DFT results

Q: What does PBEsol give for the band of the bend of OH bonded to Hf (one mode per cell) at the reacting site before the step OH* + MeSO3H → O3SMe* + H2O on hydroxylated (1̄11) surface of monoclinic HfO₂ with 2.3 terminal OH/nm² and 2.3 bridging OH/nm² (A_cell = 1.3 nm²) (remark: not checked against measurements; rough, from few k-points)?
A: The absolute IR intensity A per cell (E ∥ surface, both directions summed) is 86 km/mol.